Simulation summary

LiTi₄N₅ in C2/m was studied in r²SCAN, where its total magnetic moment per atom equals 0.00 μ_B/atom.
Within DFT-LDA, Zr₆O₂N in Pnnm is found to have a total magnetic moment per atom of 0.00 μ_B/atom.
ThFeCo₄Si₃ in P6₃/m was studied in r²SCAN (remark: the magnetic order is undecided), where its total magnetic moment per atom equals 0.07 μ_B/atom.
Within r2SCANh, Ta3N5 in Cmcm is found to have a total magnetic moment per atom of 0.00 μ_B/atom.
Within GGA-PBEsol, Y₁₅ScAu₁₆ in Fm3̄m is found to have a total magnetic moment per atom of 0.00 μ_B/atom.
ScZr2Bi in I-4 was studied in r²SCAN (remark: the magnetic order is undecided), where its total magnetic moment per atom equals 0.11 μ_B/atom.
CaMg15W8O40 in Cm was studied in r2SCANh, where its total magnetic moment per atom equals 0.00 μ_B/atom.
Within r2SCAN+rVV10, Zr₇O₁₁N₂ in P1 is found to have a total magnetic moment per atom of 0.00 μ_B/atom.